Calculated properties

We ran MS-PBEl on Hg2Cd3SSe4 in R3m (+1% uniaxial strain along [0001]) and found that its atomic volume is 29.0 Å³ per atom.
When In2AgCu2Pd3 in R3m is calculated with HSE06, the atomic volume is 15.9 Å³ per atom.